Simulation summary

[PET-OMat-S (machine-learned potential)] MgHgZn2Te4 (R3m, rhombohedral): lowest ω_opt(Γ) (< 0 if imaginary) = 23.17 1/cm, isotropic average of the lattice thermal conductivity tensor at room temperature = 2.008 W m⁻¹ K⁻¹, lattice thermal conductivity κ⊥ (normal to c) at room temperature = 2.528 W m⁻¹ K⁻¹, κL,c(300 K) = 0.967 W m⁻¹ K⁻¹, lattice thermal conductivity (κxx + κyy + κzz)/3 at room temperature with one isotope per element = 2.044 W m⁻¹ K⁻¹
[r²SCAN+rVV10] Zr2Pt2Se7Te (P3m1, trigonal): lowest ω_opt(Γ) (< 0 if imaginary) = 19.00 1/cm